At the HSE06 level, an Al–N defect pair (Al_Zr–N_O) in HfZrO4 (Pc, no. 7) (polar orthorhombic phase, Hf and Zr in alternate (001) planes, charge +3, spin 1/2, on the O site with 1 Hf and 2 Zr at a mean 2.11 Å, about C1 symmetry, nucleus: O with 1 N at 1.32 Å, 1 Zr at 2.17 Å and 1 Hf at 2.51 Å, 1.32 Å from the atom with the most spin) shows a p-orbital spin population in the atom's PAW sphere of 0.177 electrons. At the HSE06 level, a Ge–Cu defect pair (Ge_Si–Cu_i) in quartz (SiO2) (P3221, no. 154) (charge +2, spin 1/2, about C1 symmetry, nucleus: O with 2 Si at 1.68 to 1.69 Å and 1 Cu at 1.90 Å, 1.9 Å from the atom with the most spin) shows a p-orbital spin population in the atom's PAW sphere of 0.041 electrons. According to HSE06, a La–Sc defect pair (La_Hf–Sc_Hf) in monoclinic HfO2 (charge -1, spin 1/2, about C1 symmetry, nucleus: O with 1 O at 2.11 Å, 3 Hf at 2.16 to 2.18 Å and 1 Sc at 2.63 Å, 2.11 Å from the atom with the most spin) (remark: this charge is never the stable one) has a p-orbital spin population in the atom's PAW sphere of 0.394 electrons. According to HSE06, a F–Mg defect pair (F_O–Mg_Ti) in antiferrodistortive SrTiO3 (charge 0, spin 1/2, on the O site with 4 Sr and 2 Ti at a mean 2.49 Å, about C1 symmetry, nucleus: O with 1 Ti at 1.84 Å, 1 Mg at 2.01 Å and 4 Sr at 2.72 to 2.85 Å, 2.78 Å from the atom with the most spin) (remark: this charge is never the stable one; some of the distortion may be the host's own) has a p-orbital spin population in the atom's PAW sphere of 0.044 electrons. According to HSE06, substitutional Sb on the N site in wurtzite AlN (charge +2, spin 1, about Cs symmetry, nucleus: N with 4 Al at 1.85 to 1.92 Å, 3.15 Å from the atom with the most spin, mean of 2 alike) has a p-orbital spin population in the atom's PAW sphere of 0.068 electrons. At the HSE06 level, substitutional Zn on the B site in c-BN (charge 0, spin 1/2, about C3v symmetry, nucleus: N with 3 B at 1.50 to 1.53 Å and 1 Zn at 1.81 Å, 2.96 Å from the atom with the most spin, mean of 3 alike) shows a p-orbital spin population in the atom's PAW sphere of 0.038 electrons. According to HSE06, a C–F defect pair (C_O–F_O) in alpha-Al2O3 (charge 0, spin 1/2, about C1 symmetry, nucleus: O with 4 Al at 1.84 to 1.97 Å, 2.86 Å from the atom with the most spin) has a p-orbital spin population in the atom's PAW sphere of 0.014 electrons. At the HSE06 level, a C–F defect pair (C_O–F_O) in monoclinic ZrO2 (charge 0, spin 1/2, on the O site with 4 Zr at a mean 2.21 Å and the O site with 3 Zr at a mean 2.09 Å, about C1 symmetry, nucleus: O with 4 Zr at 2.15 to 2.30 Å, 2.59 Å from the atom with the most spin) (remark: this charge is never the stable one) shows a p-orbital spin population in the atom's PAW sphere of 0.045 electrons. At the HSE06 level, a Li–S defect pair (Li_Ga–S_O) in monoclinic Ga2O3 (charge -1, spin 1/2, on the Ga site with 4 O at a mean 1.84 Å and the O site with 3 Ga at a mean 1.91 Å, about Cs symmetry, nucleus: O with 3 Ga at 1.83 to 1.95 Å, 2.96 Å from the atom with the most spin, mean of 2 alike) (remark: this charge is never the stable one) shows a p-orbital spin population in the atom's PAW sphere of 0.018 electrons. According to HSE06, a Sb–vacancy defect pair (Sb_Sn–v_Sn) in rutile SnO2 (P42/mnm, no. 136) (charge -2, spin 1/2, about C1 symmetry, nucleus: O with 3 Sn at 2.07 to 2.09 Å, 2.62 Å from the atom with the most spin) (remark: not fully relaxed) has a p-orbital spin population in the atom's PAW sphere of 0.059 electrons. According to HSE06, an Ag–vacancy defect pair (Ag_Zn–v_Zn) in wurtzite ZnO (charge 0, spin 1/2, about Cs symmetry, nucleus: O with 3 Zn at 2.01 Å, with the most spin) has a p-orbital spin population in the atom's PAW sphere of 0.695 electrons. At the HSE06 level, substitutional Pb on the Si site in beta-Si3N4 (charge -1, spin 1/2, about Cs symmetry, nucleus: N with 2 Si at 1.66 Å and 1 Pb at 2.13 Å, 2.13 Å from the atom with the most spin) (remark: this charge is never the stable one) shows a p-orbital spin population in the atom's PAW sphere of 0.066 electrons.